{"formula": "β-elemental tin (110) surface", "case": "10.3 Å film", "xc": "LDA", "remark": "doubtful: it includes the strain energy of another functional's geometry", "surface energy per unit area [J/m2]": 0.73, "measured": "Sn (I41/amd): mean surface energy 0.68 J/m² (polycrystal)"}
{"formula": "InAl₂Sb₃ (11-20) surface", "sg": "P3m1", "case": "9.0 Å film", "xc": "CHGNet 0.3.0 (machine-learned potential)", "surface energy per unit area [J/m2]": 0.25}
{"formula": "Au2Cu", "sg": "P-3m1", "case": "(0001) surface, 6.7 Å film", "xc": "WC", "remark": "doubtful: it includes the strain energy of another functional's geometry", "surface energy per unit area [J/m2]": 0.89}
{"formula": "Zn2SeTe", "sg": "P3m1", "case": "(11-20) surface, 8.4 Å film", "xc": "PET-OMat-S (machine-learned potential)", "surface energy per unit area [J/m2]": 0.17}
{"formula": "ScAlN₂ (010) surface", "sg": "Pna2₁", "case": "13.7 Å film", "xc": "PBEsol", "surface energy per unit area [J/m2]": 1.86}
{"formula": "SrCaMg₄ (10-10) surface", "sg": "P6₃mc", "case": "11.0 Å film", "xc": "PBEsol", "surface energy per unit area [J/m2]": 0.64}
{"formula": "Ru₂Si (001) surface", "sg": "Pnma", "case": "14.8 Å film", "xc": "PET-OMAD-S (machine-learned potential)", "surface energy per unit area [J/m2]": 2.54}
{"formula": "TiIrSi2", "sg": "Pmn21", "case": "(100) surface, 5.9 Å film", "xc": "PET-MAD-S 1.6 (machine-learned potential)", "surface energy per unit area [J/m2]": 1.56}